With RPA@PBEsol, we obtain for CoRh2Pt in #119 (remark: doubtful: it includes the strain energy of another functional's geometry) a formation energy per atom of -0.04 eV atom⁻¹.
Calculations on Cr3N in #187 with HISS (remark: doubtful) yield an atomic volume of 12.4 Å3/atom.
Calculations on Ir2Ni4In2BC in #139 with HISS yield a density of electronic states g(E) within roughly 0.2 eV on either side of the Fermi level of 0.327 states/eV per atom.
With r²SCAN, we obtain for MgZn2O3 in #31 a lowest q = 0 optical phonon frequency ν_opt (minus sign if imaginary) of 69.11 cm⁻¹, a directionally averaged lattice thermal conductivity κL at 300 K of 27.17 W/m·K and a mean phonon thermal conductivity κph at 300 K, excluding phonon-isotope scattering of 29.01 W/m·K.
Calculations on PbLaO2Br in #107 with GGA-PBEsol yield a lowest q = 0 optical phonon frequency ν_opt (minus sign if imaginary) of 66.62 cm⁻¹, an ε∞ (isotropic average) of 5.184, a directionally averaged lattice thermal conductivity κL at 300 K of 3.865 W/m·K, a phonon thermal conductivity κph in the plane normal to c at 300 K of 5.509 W/m·K, a lattice thermal conductivity parallel to c (300 K) of 0.578 W/m·K and a mean phonon thermal conductivity κph at 300 K, excluding phonon-isotope scattering of 3.880 W/m·K.
Calculations on PbCdSnSe3 in #156 with HSE06 yield a lowest q = 0 optical phonon frequency ν_opt (minus sign if imaginary) of 33.35 cm⁻¹.
Calculations on SrHfPdAs2 in #119 with vdW-DF2 yield an atomic volume of 25.0 Å3/atom.
With rMS-RPBEl, we obtain for ordered Fr2Se0.5S2.5 in #8 a ΔH_mix relative to Fr2Se3 (Cmc21) and Fr2S3 (Cmc21) of 2.562 meV per atom.
With r²SCAN, we obtain for InGa5As6 in #146 an atomic volume of 23.6 Å3/atom.
With GGA-PBEsol, we obtain for ordered Al0.25In0.75As0.25Sb0.75 in #8 an incompressibility of 48 GPa.
With GGA-PBEsol, we obtain for NiAuCd2 in R3m an incompressibility of 105 GPa.
Calculations on ordered InP0.6As0.4 in #5 with r²SCAN yield a formation energy per atom of -0.38 eV atom⁻¹.